Calculations on FeB-type titanium monoboride with isotropic Eliashberg theory in r2SCAN yield a r2SCAN-based isotropic Migdal–Eliashberg critical temperature corrected for spin-orbit interaction where applicable of 0.0 K.